Simulation summary

isolated slab with 8 metal-atom layers built from bulk ferroelectric Pca21 Hf0.5Zr0.5O2 in the (111) orientation, P along c, Hf and Zr ordered on alternate planes, F⁻ adsorption on the positive side and F-for-O substitution on the negative side, 1 of each per 45 Å² by r2SCAN+rVV10 (remark: not checked against measurements) → interlayer spacing between cation layers 1 and 2 (numbered from the positively polarized surface) 2.954 Å, interlayer spacing between cation layers 2 and 3 (numbered from the positively polarized surface) 2.943 Å, interlayer spacing between cation layers 3 and 4 (numbered from the positively polarized surface) 2.946 Å, interlayer spacing between cation layers 4 and 5 (numbered from the positively polarized surface) 2.947 Å, interlayer spacing between cation layers 5 and 6 (numbered from the positively polarized surface) 2.947 Å, interlayer spacing between cation layers 6 and 7 (numbered from the positively polarized surface) 2.952 Å
isolated slab with 12 metal-atom layers built from bulk ferroelectric Pca21 HfO2 in the (101) orientation, P along c, adsorption of 1 OH⁻ on the P+ surface and 1 H⁺ on the P− surface per 36 Å² by r2SCAN+rVV10 (remark: not checked against measurements) → interlayer spacing between cation layers 1 and 2 (numbered from the positively polarized surface) 1.640 Å, interlayer spacing between cation layers 2 and 3 (numbered from the positively polarized surface) 1.834 Å, interlayer spacing between cation layers 3 and 4 (numbered from the positively polarized surface) 1.822 Å, interlayer spacing between cation layers 4 and 5 (numbered from the positively polarized surface) 1.806 Å, interlayer spacing between cation layers 5 and 6 (numbered from the positively polarized surface) 1.806 Å, interlayer spacing between cation layers 6 and 7 (numbered from the positively polarized surface) 1.814 Å
m-ZrO2 (-111) slab in vacuum (P21/c, 6 cation layers), 2 H2O(ads) per side per cell, cell area 44 Å² by r2SCAN+rVV10 (remark: not checked against measurements) → cation-plane spacing d(1–2), numbered from the outermost plane, mean of top and bottom 3.165 Å, cation-plane spacing d(2–3), numbered from the outermost plane, mean of top and bottom 3.170 Å, cation-plane spacing d(3–4), numbered from the outermost plane, mean of top and bottom 3.171 Å